Computed values

PtCrPaO$_{6}$ (P$\bar{3}$1c, #163) by DFT (r2SCAN) => ΔE$_{f}$ -2.24 eV atom⁻¹
Ba$_{2}$FeZrO$_{6}$ (Fm$\bar{3}$m, #225) by r²SCAN+U => ΔE$_{f}$ -2.90 eV atom⁻¹
BaSn$_{3}$S$_{4}$ (Cmcm, #63) by r²SCAN+rVV10 => ΔE$_{f}$ -0.97 eV atom⁻¹
Tl$_{2}$NpF$_{6}$ (Cmcm, #63) by r²SCAN+U => ΔE$_{f}$ -3.09 eV atom⁻¹
ScZr2Co (P4mm) by DFT (r2SCAN) => ΔE$_{f}$ -0.13 eV atom⁻¹
MgNiAs (Pnma) by DFT (r2SCAN) => ΔE$_{f}$ -0.50 eV atom⁻¹
Rh$_{2}$InSn$_{2}$ (Pmmn, #59) by DFT (r2SCAN) => ΔE$_{f}$ -0.43 eV atom⁻¹
Ca$_{2}$NiFeN$_{2}$ (Pmmm, #47) by DFT (r2SCAN) => ΔE$_{f}$ -0.74 eV atom⁻¹
GeNbS$_{3}$ (Pnma, #62) by r²SCAN+rVV10 => ΔE$_{f}$ -0.78 eV atom⁻¹
VCr$_{3}$Ni$_{12}$ (P4/mmm, #123) by DFT (r2SCAN) => ΔE$_{f}$ -0.04 eV atom⁻¹
Li$_{2}$InGaSe$_{4}$ (I$\bar{4}$, #82) by r²SCAN+rVV10 => ΔE$_{f}$ -1.03 eV atom⁻¹
EuGeS$_{3}$ (P$\bar{1}$, #2) by r²SCAN+rVV10 => ΔE$_{f}$ -1.25 eV atom⁻¹
YRh$_{3}$O$_{6}$ (Cmmm, #65) by DFT (r2SCAN) => ΔE$_{f}$ -1.63 eV atom⁻¹
V$_{2}$Mo$_{3}$Cr$_{2}$ (C2/m, #12) by DFT (r2SCAN) => ΔE$_{f}$ 0.00 eV atom⁻¹
Pt$_{7}$InSn$_{2}$Bi$_{2}$ (I4/mmm, #139) by DFT (r2SCAN) => ΔE$_{f}$ -0.35 eV atom⁻¹
CO2 (R-3c) by r²SCAN+rVV10 => ΔE$_{f}$ -1.37 eV atom⁻¹
Cs$_{3}$AmO$_{2}$Cl$_{4}$ (C2/c, #15) by r²SCAN+rVV10 => ΔE$_{f}$ -2.35 eV atom⁻¹
Ca3Au3Sn (C2/m) by DFT (r2SCAN) => ΔE$_{f}$ -0.76 eV atom⁻¹
Sr$_{8}$Bi$_{5}$Cl (I$\bar{4}$, #82) by r²SCAN+rVV10 => ΔE$_{f}$ -1.32 eV atom⁻¹
SrLaCuSe$_{3}$ (Pnma, #62) by r²SCAN+rVV10 => ΔE$_{f}$ -1.83 eV atom⁻¹
Na₄Y₃USe₈ (#166) by r²SCAN+rVV10 => ΔE$_{f}$ -1.88 eV atom⁻¹
C$_{14}$H$_{8}$Br$_{2}$O$_{2}$ (P2$_{1}$2$_{1}$2, #18) by r²SCAN+rVV10 => ΔE$_{f}$ -0.07 eV atom⁻¹
Eu2OI2 (Ibam) by r²SCAN+rVV10 => ΔE$_{f}$ -2.38 eV atom⁻¹
RbYHgS$_{3}$ (Cmcm, #63) by r²SCAN+rVV10 => ΔE$_{f}$ -1.50 eV atom⁻¹
BaLa$_{4}$Se$_{5}$ (C2/m, #12) by r²SCAN+rVV10 => ΔE$_{f}$ -2.27 eV atom⁻¹
Ni$_{5}$Ga$_{6}$ (Immm, #71) by DFT (r2SCAN) => ΔE$_{f}$ -0.37 eV atom⁻¹
Ba$_{2}$Cu$_{3}$ (R$\bar{3}$m, #166) by DFT (r2SCAN) => ΔE$_{f}$ 0.08 eV atom⁻¹
NaSc₃Br₈ (#36) by r²SCAN+rVV10 => ΔE$_{f}$ -1.84 eV atom⁻¹
Na$_{2}$(OH)Cl (P2$_{1}$/m, #11) by DFT (r2SCAN) => ΔE$_{f}$ -1.70 eV atom⁻¹
Ta$_{8}$Tc (I4/mmm, #139) by DFT (r2SCAN) => ΔE$_{f}$ -0.13 eV atom⁻¹
NiIrBi$_{6}$ (C2/m, #12) by r²SCAN+rVV10 => ΔE$_{f}$ 0.00 eV atom⁻¹
FeRhSe$_{2}$ (P$\bar{4}$m2, #115) by r²SCAN+rVV10 => ΔE$_{f}$ -0.29 eV atom⁻¹